1. amorphous InGaZnO_x (In/Ga/Zn molar ratio 1/2/1), mean spectrum of 8 random O atoms, sample 3, generated by quenching, no defect introduced, smeared by 1 eV, energy axis anchored to the peak position measured for ZnO: r2SCAN with half a core hole (remark: not checked against measurements; a learned potential made the glass) peak cross-section of the O K-edge absorption (1st of 2 peaks) 1.02 Mb, peak cross-section of the O K-edge absorption (2nd of 2 peaks) 0.91 Mb
2. amorphous InGaZnO4 generated with a cooling rate of 270 K/ps, O atom (neighbours Zn at 1.93 Å (which has 4 O), Zn at 1.97 Å (5 O), Zn at 2.03 Å (4 O), Zn at 2.03 Å (5 O)), defect-free, quenched sample 3, rearranged to a lower-energy structure, broadened by 1 eV, energy axis aligned to the experimental ZnO peak: r2SCAN with half a core hole (remark: not checked against measurements; a learned potential made the glass) peak cross-section of the O K-edge absorption (the only peak) 1.87 Mb